First-principles data

A (101) slab of PtInGe (P4/nmm, tetragonal) was studied in DFT (r2SCAN), where its WF equals 4.39 eV.
A (110) slab of MnOs (Pm-3m, cubic) was studied in DFT (r2SCAN), where its WF equals 4.71 eV.
Within DFT (r2SCAN), a (211) slab of antiperovskite La3AlN is found to have a WF of 2.52 eV.
A (100) slab of TaMoC (C2/m, monoclinic) was studied in DFT (r2SCAN), where its WF equals 4.68 eV.
A (111) slab of CsCl-type YRh was studied in DFT (r2SCAN), where its WF equals 3.29 eV.
Within DFT (r2SCAN), a (110) slab of Sm3Mg4Ga4 (Immm, orthorhombic) is found to have a WF of 3.01 eV.
Within r2SCAN+rVV10, a (031) slab of CaAu2 (Imma, orthorhombic) is found to have a WF of 3.29 eV.
A (11-20) slab of Nb5N6 (P63/mcm, hexagonal) was studied in DFT (r2SCAN), where its WF equals 3.68 eV.
A (30-1) slab of Sc6AsS3 (P21/m, monoclinic) was studied in DFT (r2SCAN), where its WF equals 3.12 eV.
The (111) surface of TiW (Cmmm) was studied in DFT (r2SCAN), where its WF equals 4.60 eV.
The (30-31) surface of Pm3Er (P63/mmc) was studied in DFT (r2SCAN), where its WF equals 3.05 eV.
Within DFT (r2SCAN), a (012) slab of Ti3Nb2Mo (P21/m, monoclinic) is found to have a WF of 4.20 eV.